DFT results

When P4O3S6 [P21/m] is calculated with r²SCAN+D4, the formation energy is -0.8 eV/atom.

When CaSO4 [I4_1/a, No. 88] is calculated with r2SCAN, the net spin moment is 0.0 μ_B/atom.